* hafnium germanate (I41/a): r²SCAN per-atom electron population of the occupied O(2p) states 5.0, centre of gravity of the occupied O 2p states with respect to the top of the valence band -2.56 eV
* Gd2AuAl6Si4 (R-3m): r²SCAN per-atom electron population of the occupied Gd(5d) states 2.2, centroid of the occupied Gd 5d PDOS (EF = 0) -3.01 eV, per-atom electron population of the occupied Gd(4f) states 7.1, centroid of the occupied Gd 4f PDOS (EF = 0) -5.81 eV, per-atom electron population of the occupied Au(5d) states 9.5, centroid of the occupied Au 5d PDOS (EF = 0) -6.88 eV
* La6 Pd2 Ru1 (P21/c): r²SCAN per-atom electron population of the occupied Pd(4d) states 9.2, centroid of the occupied Pd 4d PDOS (EF = 0) -3.46 eV
* Ag1 C2 Fe1 O6 (R-3): r2SCAN+U per-atom electron population of the occupied Ag(4d) states 9.9, centre of gravity of the occupied Ag 4d states with respect to the top of the valence band -1.08 eV, per-atom electron population of the occupied Fe(3d) states 5.6, centre of gravity of the occupied Fe 3d states with respect to the top of the valence band -6.70 eV, per-atom electron population of the occupied C(2p) states 1.4, centre of gravity of the occupied C 2p states with respect to the top of the valence band -7.18 eV